Calculated properties

When I_S in free-standing monolayer 1T-HfS₂ is calculated with HSE06 (remark: depends on the cell's size; a lower bound, as the guest's own compounds aren't counted; not checked against measurements), the zero-charge defect formation energy, hafnium-rich growth conditions, solid I as reference phase is -1.38 eV and the zero-charge defect formation energy, sulfur-rich growth conditions, solid I as reference phase is 1.28 eV.
When Si adatom on a freestanding 2H-MoS₂ monolayer is calculated with r²SCAN+rVV10 (remark: not checked against measurements), the formation energy when neutral (from diamond-structure Si) is 3.28 eV.
When Cr on B's site in free-standing monolayer h-BN is calculated with rev-vdW-DF2 (remark: depends on the cell's size; not checked against measurements), the formation energy of the neutral defect with respect to body-centered cubic chromium and α-boron is 4.98 eV.
When N_Se in free-standing monolayer 1T-SnSe₂ is calculated with r²SCAN+rVV10 (remark: a lower bound, as the guest's own compounds aren't counted; not checked against measurements), the E_f (q = 0, Sn-rich, μ_N from N₂ gas) is 2.14 eV and the E_f (q = 0, Se-rich, μ_N from N₂ gas) is 2.70 eV.
When Hf on W's site beside an adatom of H in free-standing monolayer 2H-WSe2 is calculated with r²SCAN+rVV10 (remark: the same atoms are lower as another defect; not checked against measurements), the formation energy when neutral (from hcp Hf, H2 gas and bcc W) is -0.50 eV.
When O on Se's site beside a vacancy of Se across the layer in free-standing monolayer 2H-MoSe2 is calculated with r²SCAN+rVV10 (remark: a lower bound, as the guest's own compounds aren't counted; not checked against measurements), the E_f (q = 0, Mo-rich, μ_O from O₂ gas) is -0.96 eV and the E_f (q = 0, Se-rich, μ_O from O₂ gas) is 1.08 eV.
We ran r²SCAN+rVV10 on vanadium on W's site in free-standing monolayer WS2 (2H) under 2% biaxial compression (remark: not checked against measurements) and found that its formation energy in the neutral charge state with bulk bcc V and bcc W as references is -0.04 eV.
We ran r²SCAN+rVV10 on substitutional defect (OH)_Te in an unsupported 2H-MoTe₂ monolayer (remark: the same atoms are lower as another defect; not checked against measurements) and found that its formation energy when neutral (from O2 gas, H2 gas and solid Te) is -1.12 eV.